| Crystal | Symmetry | System | Theory | Median free path of the heat carriers [nm] | Median group velocity vg of the heat carriers [km s⁻¹] | Median phonon scattering time for heat-carrying modes [ps] |
|---|---|---|---|---|---|---|
| monoclinic silicon pyrophosphate | - | at 300 K | r²SCAN | 18 | 3.6 | 5.2 |
| CuBa2O3 | No. 71 | at 600 K | r²SCAN | 12 | 2.5 | 4.5 |
| VAlCa2O5 | No. 8 | at 600 K | r2SCAN+U | 3.6 | 3.6 | 1.0 |
| TaCrSr4O8 | No. 65 | at 600 K | r2SCAN+U | 7.2 | 3.1 | 2.3 |
| Sr3Ca3TiS8 | R-3m | at 300 K | r2SCAN+rVV10 | 50 | 2.9 | 17 |
| D0a Cu3Ti | - | at 600 K | r²SCAN | 6.1 | 2.7 | 2.1 |
| La2Cl5 | No. 11 | at 300 K | r2SCAN+rVV10 | 29 | 2.0 | 12 |
| BaGeP2 | No. 122 | at 600 K | r2SCAN+rVV10 | 10 | 2.3 | 4.4 |
| Li4Be3As3O12Cl | No. 218 | at 600 K | r²SCAN | 57 | 3.3 | 16 |
| RuNiSe4 | No. 14 | at 600 K | r²SCAN | 16 | 2.6 | 6.6 |
| Pt3Si | No. 12 | at 600 K | r²SCAN | 4.1 | 1.6 | 2.5 |
| IrSnSrO6 | No. 163 | at 300 K | r²SCAN | 31 | 2.4 | 13 |
| TbSF | No. 129 | at 600 K | r²SCAN | 10 | 2.7 | 3.4 |
| U2FeS5 | No. 15 | at 600 K | r²SCAN | 18 | 2.2 | 6.3 |
| Sr3Te2S | No. 164 | at 600 K | r2SCAN+rVV10 | 11 | 1.8 | 5.6 |
| Fe2O5Te | No. 14 | at 300 K | r2SCAN+U | 59 | 2.8 | 19 |